{"compound": "low-density amorphous structure of InGaZnO4 at 4.75 grams per cubic centimetre", "system": "O atom (neighbours Ga at 1.82 Å (which has 4 O), Ga at 1.83 Å (4 O); 3.11 Å from the defect) at an O vacancy (charge 0; the missing O was bonded to 2 In, 1 Ga and 1 Zn; nearest metals Ga at 2.0 Å, Zn at 2.5 Å, In at 2.6 Å, In at 2.9 Å and Zn at 3.3 Å), 1 eV broadening, energy scale calibrated to ZnO's measured peak", "method": "LAK with a full core hole on r2SCAN geometries", "remark": "not checked against measurements; a learned potential made the glass", "peak cross-section of the O K-edge absorption (the only peak) [Mb]": 1.01}
{"compound": "bare anatase TiO2(101)", "system": "O atom (bonded to C) of intact adsorbed CoCp(CO)2, coverage 0.86 per nm²", "method": "r2SCAN ΔSCF on r2SCAN+rVV10 geometries", "remark": "not checked against measurements", "core-level O 1s binding-energy shift (relative to O bonded to C in gaseous CoCp(CO)2) [eV]": -0.13, "initial-state part of the O 1s shift (relative to O bonded to C in gaseous CoCp(CO)2) [eV]": 0.83, "final-state (screening) part of the O 1s shift (relative to O bonded to C in gaseous CoCp(CO)2) [eV]": -0.96}
{"compound": "wurtzite ZnS with Ca on 4.17% of the cation sites", "system": "stress-free, one quasi-random Zn46Ca2S48 cell, single domain", "method": "HSE06", "remark": "not checked against measurements", "elastic constant C11 [GPa]": 116, "elastic constant C12 [GPa]": 55, "elastic constant C13 [GPa]": 45, "elastic constant C33 [GPa]": 129, "elastic constant C44 [GPa]": 27}
{"compound": "MgO (magnesium oxide)", "system": "Rh incorporated on the Mg sublattice, charge +2, spin 1/2, about D4h symmetry, nucleus: Mg with 6 O at 2.05 to 2.15 Å, 3.03 Å from the atom with the most spin, mean of 4 alike", "method": "HSE06", "remark": "the isotropic part lacks core polarization", "principal ²⁵Mg hyperfine value (smallest in size) [MHz]": -1.27, "principal ²⁵Mg hyperfine value (middle in size) [MHz]": -1.29, "principal ²⁵Mg hyperfine value (largest in size) [MHz]": -2.29}
{"compound": "an extra F atom in amorphous WSi2", "system": "mean over cells, without zero-point energy", "method": "RPBE on rescaled r2SCAN geometries", "remark": "not checked against measurements; a cell of the glass isn't fully settled; a most stable site has a host atom moved to another place, and a lower one may have been missed; a learned potential made the glass", "solution energy at the most stable site (per atom, from F2 gas) [eV]": -2.29}
{"compound": "aqueous H3PO4 cleavage of the B-N bond of the B(NH2)(OH)-NHB(NH2)2 cluster, a model of boron nitride", "system": "3 further explicit waters, etchant at 1 mol/L, associative path", "method": "ωB97M-V/C-PCM//B3LYP-D4", "remark": "this method missed its lab check", "Gibbs energy of the product complex relative to the separated reactants (25 °C) [kJ/mol]": -53.8}
{"compound": "hydroxylated monoclinic HfO2(-111) with 2.3 terminal and 2.3 bridging OH/nm²", "system": "reaction O-Ta(NMe2)4* + H2O → O-Ta(NMe2)3(OH)* + HNMe2 (co-reactant's ligand exchange; following O-H* + Ta(NMe2)5 → O-Ta(NMe2)4* + HNMe2; the grafted Ta is bonded to one O and one OH of the surface), 1.31 nm² cell", "method": "ωB97M-V//r2SCAN+rVV10", "remark": "r2SCAN+rVV10 missed its lab check on barriers; a barrierless path may exist; the barrier may be largely the molecule's release from another site", "activation barrier (from the adsorbed state) [eV]": 1.28, "transition-state energy (relative to the separated reactants) [eV]": 0.21, "reverse barrier (from the adsorbed products) [eV]": 0.63}
{"compound": "hydrogen-terminated silicon (111) surface with a single hydrogen atom on every outermost silicon atom", "system": "ordered monolayer of the alkene C9H10 (Si-H* + R-CH=CH2 → Si-CH2CH2R*, R = benzyl), 3.13 molecules per nm², 2 per cell", "method": "optB88-vdW on rev-vdW-DF2 geometries", "remark": "not checked against measurements", "reaction energy per molecule (from the uncoated surface and the gas, negative if favourable) [eV]": -1.96}
{"compound": "the reaction Ir(acac)3* → Ir(acac)2* + acac* on Ir(111) precovered with 15.5 Zn per nm²", "system": "1.61 nm² cell, acac: acetylacetonate", "method": "harmonic transition-state theory on r2SCAN+rVV10//rev-vdW-DF2", "remark": "the same calculation in rev-vdW-DF2 missed its lab check on clean surfaces' barriers; may be too fast, as any rise to the separated fragments isn't counted", "log10 of the forward rate constant in s⁻¹ (200 °C)": -6.2, "log10 of the forward rate constant in s⁻¹ (300 °C)": -3.1, "log10 of the forward rate constant in s⁻¹ (400 °C)": -0.9, "log10 of the reaction probability per collision from the gas (300 °C)": -16.3}
{"compound": "MgZnO2 (Pmc21) with Sb on 12.5% of the Zn sites (2.6×10²¹ cm⁻³)", "system": "ordered alloy, periodic array of neutral dopants, at the undoped r2SCAN lattice, site symmetry m", "method": "r2SCAN", "remark": "not checked against measurements; the host is distorted throughout the cell; another form is close in energy, and other methods may prefer it", "mean linear lattice strain if the cell were freed [%]": 0.970, "lattice strain along a if the cell were freed [%]": -0.800, "lattice strain along b if the cell were freed [%]": 1.528, "lattice strain along c if the cell were freed [%]": 2.182, "linear lattice strain per dopant density [Å³]": 3.66, "calculated change in the band gap from the dopants' lattice strain alone [eV]": -0.144}
{"compound": "reaction OH* → H* + O* on Al/Rh-terminated RhAl(110) precovered with 5.9 Al(CH3) per nm²", "system": "1.01 nm² cell", "method": "harmonic transition-state theory on optB88-vdW//rev-vdW-DF2", "remark": "the same calculation in rev-vdW-DF2 missed its lab check on clean surfaces' barriers; an adsorbed state may be short-lived; the layer rearranges into a higher form than its reference, and a lower one may exist; only an estimate, as no saddle converged", "log10 of the backward rate constant in s⁻¹ (300 °C, per site at unit coverages)": 10.1}
{"compound": "Cu(acac)2 adsorbed on Al-terminated θ-CuAl2(001) precovered with 15.9 Al per nm²", "system": "1.83 nm² cell, acac: acetylacetonate", "method": "r2SCAN+rVV10//rev-vdW-DF2", "remark": "the same calculation in rev-vdW-DF2 missed its lab check on clean surfaces; a bond is so stretched that an adsorbate may be little more than its pieces; an adsorbed state may be short-lived; it may split as it lands; the surface itself rearranges; the clean surface was searched harder than the layer", "change in adsorption energy from the clean surface (positive if weaker) [eV]": 0.35}
{"compound": "amorphous In-Ga oxide (In:Ga = 3:1)", "system": "O atom (bonded to 4 In at 2.15 to 2.36 Å), defect-free, quenched sample 7", "method": "LAK on r2SCAN geometries", "remark": "such values missed their lab check; a learned potential made the glass", "quadrupole coupling C_Q of ¹⁷O [MHz]": 2.21}
{"compound": "amorphous InZnO_x (In/Zn = 1/2)", "system": "O atom (bonded to 2 In and 2 Zn; 3.88 Å from the defect) at interstitial H (charge -1; as H on metal; nearest metals Zn at 1.6 Å, In at 2.2 Å, Zn at 2.4 Å, Zn at 3.1 Å and In at 3.3 Å)", "method": "r2SCAN", "remark": "such values missed their lab check; a learned potential made the glass; usually not the lowest form at this charge", "quadrupole coupling C_Q of ¹⁷O [MHz]": -1.26, "field-gradient asymmetry η": 0.60}
{"compound": "rutile SnO2", "space_group": "P42/mnm", "system": "Al on Sn's site next to Zn on Sn's site, charge -2, spin 1/2, about Cs symmetry, nucleus: Sn with 6 O at 2.02 to 2.09 Å, 4.8 Å from the atom with the most spin", "method": "HSE06", "remark": "the isotropic part lacks core polarization", "isotropic ¹¹⁹Sn hyperfine coupling a [MHz]": 16.2, "axial ¹¹⁹Sn hyperfine coupling b (A∥ = a + 2b) [MHz]": 0.42}
{"compound": "orthorhombic Si2N2O (disilicon dinitride oxide)", "space_group": "Cmc21", "system": "Sc incorporated on the Si sublattice, charge 0, spin 1/2, about C1 symmetry, nucleus: O with 2 Si at 1.62 to 1.64 Å, 2.7 Å from the atom with the most spin", "method": "r2SCAN on HSE06 geometries", "quadrupole coupling eQVzz/h of ¹⁷O [MHz]": -5.17, "net spin on the atom (in its Voronoi cell) [electrons]": 0.032}
{"compound": "bare α-Al2O3(0001)", "system": "surface O atom (bonded to 5 Al; 2.1 Å below the adsorbate-free surface's top heavy atom; one of 3 alike) beside reacted SiMe2Cl2 (split into C2H6ClSi (on O) and Cl (on Al)), coverage 0.73 per nm²", "method": "HSE06 ΔSCF on r2SCAN+rVV10 geometries", "remark": "its lab check passed, but had no case like this; other products may be lower", "core-level O 1s binding energy (from the vacuum level of the adsorbate-free surface, calibrated to one measured line) [eV]": 535.78, "core-level O 1s binding-energy shift (relative to the substrate's own line) [eV]": 0.54}
{"compound": "inward hopping of S at the Pd (111) facet", "system": "1.7 S atoms/nm², from its most stable site up to 2.15 Å deep to that 2.15 to 4.3 Å deep", "method": "RPBE + harmonic transition-state theory on rescaled rev-vdW-DF2 geometries and vibrations", "remark": "not checked against measurements; a host atom moved far off its site; the saddle leads to a state with a displaced host atom", "log10 of the rate constant in s⁻¹ (200 °C)": -1.5, "log10 of the rate constant in s⁻¹ (300 °C)": 1.0, "log10 of the rate constant in s⁻¹ (400 °C)": 2.8}
{"compound": "amorphous SiO2 with 4.1 OH/nm²", "system": "band of the Si-O stretch of OH bonded to Hf and Si (one mode per cell) at the reacting site after the step O-H* + O-Hf(OH)3* → (O)2Hf(OH)2* + H2O (earlier: HfCl4 binds at O-H and loses Cl as HCl, then H2O replaces the grafted group's Cl with OH, releasing HCl (three times)), 1.5 nm² cell", "method": "r2SCAN+rVV10", "remark": "not checked against measurements; one small patch, and a learned potential made the glass; the product may have lower forms", "infrared intensity (per cell, field normal to the surface) [km/mol]": 6.6}
{"compound": "MoO2Br2 adsorbed on the Mo(110) surface precovered with 3.6 × 10^14 C2H5/cm²", "system": "1.12 nm² cell", "method": "rev-vdW-DF2", "remark": "the layer rearranges into a higher form than its reference, and a lower one may exist", "work function change on adsorption [eV]": 0.98}
{"compound": "NH2 on clean IrO2(110)", "system": "coverage 0.83 per nm², intact", "method": "vdW-DF2", "remark": "the same calculation in r2SCAN+rVV10 missed its lab check; the thin slab distorts", "adsorption energy (negative if bound) [eV]": -2.79}
{"compound": "thermal atomic layer deposition of CoSi2 from Co(CO)3(NO) followed by SiH3N(CH3)2 on the mixed Co/Si-terminated CoSi2(110) surface", "system": "doses: 10 Pa for 2 s then 100 Pa for 10 s, with 5 s purges", "method": "a mean-field microkinetic model on optB88-vdW//rev-vdW-DF2 (worse than guessing on published processes)", "remark": "this model missed its lab check; the model has no sink for the precursor's carbon, so any that stays limits growth; saturation is unsure, as dense layers rebuild the surface; no growth of CoSi2, with solid Si3N4 favoured; that may be false, as this functional puts deposition too far uphill", "net Co growth per cycle (100 °C) [atoms/nm²]": 0.012, "net Si growth per cycle (100 °C) [atoms/nm²]": 0.00, "net Co growth per cycle (200 °C) [atoms/nm²]": 0.00, "net Si growth per cycle (200 °C) [atoms/nm²]": 0.00, "net Co growth per cycle (300 °C) [atoms/nm²]": 0.00, "net Si growth per cycle (300 °C) [atoms/nm²]": 0.00}
{"compound": "an O dangling bond (backed by two Al) with added H near the interface of amorphous Al2O3 on monolayer WSe2", "system": "1.5 Å into the amorphous Al2O3 from interface 1", "method": "r2SCAN+rVV10", "remark": "one site in one model; includes a wider rearrangement of the stack; a lower structure may be missing; not checked against measurements", "binding energy (positive if bound) relative to a free H atom (charge 0 before and after) [eV]": 5.20}
{"compound": "a free-standing (100) film of 6 cation layers cut from polar orthorhombic (Pca21) HfO2", "system": "polar axis c, 1×2 cell, bare, doped with 1 Ca for Hf and 1 O vacancy per 51 Å² cell, dopants in the middle layers", "method": "LDA on r2SCAN+rVV10 geometries", "remark": "not checked against measurements; the doped film is only metastable; includes a rearrangement of a face", "solution energy (taking up rock-salt CaO and giving off monoclinic HfO2) [eV per Ca]": 1.127, "magnitude of the change on doping in the vacuum-level step [eV]": 0.47}